HSE06 predicts that antisite Ca on the Ag sublattice in Ag1 Bi1 Ca1 [No. 186] has a transition level above valence band (+1/0) of 0.13 eV and a transition level below conduction band (+1/0) of 0.00 eV.